Calculated properties

Calculations on a neutral Sc vacancy (site 3 of 3) in Sc5AuAl4 (space group P4/mmm) (40-atom cell) with r2SCAN yield a N(E) within ~0.4 eV of EF of 0.534 states/eV per atom. With HSE03, we obtain for 1T-PdSe2 (space group P-3m1) a N(E) within ~0.4 eV of EF of 0.315 states/eV per atom. Calculations on neutral Fe on the Ti site (Fe_Ti) (site 3 of 3) in Ti5Fe4Ga (space group P4/mmm, No. 123) (cell size N_atoms = 40) with r2SCAN yield a N(E) within ~0.4 eV of EF of 0.478 states/eV per atom, a DOS spin polarization near EF of 19.06 %, a net spin magnetic moment per cell of 5.585 μB and a maximum local spin moment of 2.828 μB. With BEEF-vdW, we obtain for neutral Pt on the Ni site (Pt_Ni) (site 1 of 2) in CoPtNi6 (space group P-6m2, No. 187) (cell size N_atoms = 24) a N(E) within ~0.4 eV of EF of 1.447 states/eV per atom, a DOS spin polarization near EF of -67.31 %, a net spin magnetic moment per cell of 17.55 μB and a maximum local spin moment of 1.856 μB. Calculations on a Cd atom occupying a Sb lattice site (Cd_Sb) (4-fold site) in La2Pd4AuSb3 (space group C222, No. 21) (1/9 substitution) with r2SCAN yield a N(E) within ~0.4 eV of EF of 0.472 states/eV per atom. With r2SCAN-L, we obtain for P substituting for Te in Nb5Te4 (space group I4/m) (1 in 12) a N(E) within ~0.4 eV of EF of 0.612 states/eV per atom. Calculations on Y substituting for Ir in IrO2 (space group P42/mnm) (1 in 8) with HSE06 yield a N(E) within ~0.4 eV of EF of 0.360 states/eV per atom. With r2SCAN+SOC, we obtain for neutral Zn on the Au site (Zn_Au) (4-fold site) in La2RhAu3Zn4 (space group P-4m2, No. 115) (cell size N_atoms = 30) a N(E) within ~0.4 eV of EF of 0.570 states/eV per atom. With LDA, we obtain for Mn3FeC4 (space group Pmm2, No. 25) a N(E) within ~0.4 eV of EF of 0.876 states/eV per atom, a DOS spin polarization near EF of -20.16 % and a maximum local spin moment of 1.125 μB. With PBEsol, we obtain for Cu substituting for Au (6-fold site) in Ba2Pt5Au5 (space group Pmmm) (1 in 10) a N(E) within ~0.4 eV of EF of 0.468 states/eV per atom. With SG4, we obtain for a neutral Rh vacancy (4-fold site) in CaRh2Ge2 (space group P4/nmm) (30-atom cell) a N(E) within ~0.4 eV of EF of 0.483 states/eV per atom. Calculations on a neutral Ni vacancy in ZrNi4Ga (space group F-43m) (24-atom cell) with LDA yield a N(E) within ~0.4 eV of EF of 0.829 states/eV per atom. With PBEsol, we obtain for Co8Pd (space group I4/mmm, No. 139) a N(E) within ~0.4 eV of EF of 1.080 states/eV per atom, a DOS spin polarization near EF of -62.11 % and a maximum local spin moment of 1.723 μB. With vdW-DF-C09, we obtain for a Se atom occupying a P lattice site (Se_P) (4-fold site) in Sr3Ag2Zn2P4 (space group P-3m1, No. 164) (1/16 substitution) a N(E) within ~0.4 eV of EF of 0.159 states/eV per atom. Calculations on V substituting for Nb in Hf4NbC4 (space group I4/m) (1 in 4) with r2SCAN+rVV10 yield a N(E) within ~0.4 eV of EF of 0.351 states/eV per atom, a DOS spin polarization near EF of 6.57 %, a net spin magnetic moment per cell of 1.601 μB and a maximum local spin moment of 1.509 μB. Calculations on a neutral Hf vacancy in Hf2ZrInC (space group P4/mmm) (30-atom cell) with r2SCAN yield a N(E) within ~0.4 eV of EF of 0.473 states/eV per atom. Calculations on a Br atom occupying a P lattice site (Br_P) (4-fold site) in MoP2 (space group Cmc2_1, No. 36) (1/24 substitution) with HSE06 yield a N(E) within ~0.4 eV of EF of 0.129 states/eV per atom. With LDA, we obtain for Li substituting for Zn in MgZnSn (space group Cmc21) (1 in 8) a N(E) within ~0.4 eV of EF of 0.269 states/eV per atom. With OFR2, we obtain for HfTi4Al2C3 (space group R3m, No. 160) a N(E) within ~0.4 eV of EF of 0.342 states/eV per atom. Calculations on a neutral Au monovacancy (V_Au) in TiNi4Au (space group F-43m, No. 216) (cell size N_atoms = 24) with WC yield a N(E) within ~0.4 eV of EF of 0.881 states/eV per atom. Calculations on a Lu atom occupying a Sc lattice site (Lu_Sc) in ScNi2Ag (space group P4/mmm, No. 123) (12.5% Lu substitution) with rev-vdW-DF2 (remark: doubtful: differences from other cells or methods may come from unequal k-meshes, smearings or other settings) yield a N(E) within ~0.4 eV of EF of 0.422 states/eV per atom. Calculations on In substituting for Au in L12 AuCu3 (space group Pm-3m) (1 in 8) with LDA yield a N(E) within ~0.4 eV of EF of 0.300 states/eV per atom. Calculations on neutral Sc on the In site (Sc_In) in Sc4In2O (space group I4/mmm, No. 139) (cell size N_atoms = 35) with PBEsol yield a N(E) within ~0.4 eV of EF of 0.716 states/eV per atom. With r2SCAN+SOC, we obtain for Se substituting for B (site 1 of 2) in β-MoB2 (space group R-3m) (1 in 16) a N(E) within ~0.4 eV of EF of 0.252 states/eV per atom. With r2SCAN, we obtain for UPtAu4 (space group F-43m, No. 216) a N(E) within ~0.4 eV of EF of 0.734 states/eV per atom, a DOS spin polarization near EF of 39.85 % and a maximum local spin moment of 2.521 μB. With HSE06, we obtain for Mg14InBi (space group P-6m2, No. 187) a N(E) within ~0.4 eV of EF of 0.359 states/eV per atom. Calculations on Y6PSb5 (space group C2/m, No. 12) with HSE06 yield a N(E) within ~0.4 eV of EF of 0.103 states/eV per atom. Calculations on Ag2In (space group Pnma, No. 62) with r2SCAN yield a N(E) within ~0.4 eV of EF of 0.275 states/eV per atom. With OFR2, we obtain for a neutral Mo monovacancy (V_Mo) in Y3MoC3 (space group Cmcm, No. 63) (cell size N_atoms = 28) a N(E) within ~0.4 eV of EF of 0.382 states/eV per atom. Calculations on Sr2TaNb4CO8 (space group Imma, No. 74) (short dopant–dopant distance) with r2SCAN yield a N(E) within ~0.4 eV of EF of 0.217 states/eV per atom. With vdW-DF2, we obtain for neutral Au on the Sb site (Au_Sb) (site 3 of 3) in La2Rh3AuSb4 (space group P-4m2, No. 115) (cell size N_atoms = 30) a N(E) within ~0.4 eV of EF of 0.548 states/eV per atom. With MS-B86bl, we obtain for a neutral Rh monovacancy (V_Rh) in Mg4Rh2AuCu (space group R-3m, No. 166) (cell size N_atoms = 32) a N(E) within ~0.4 eV of EF of 0.389 states/eV per atom.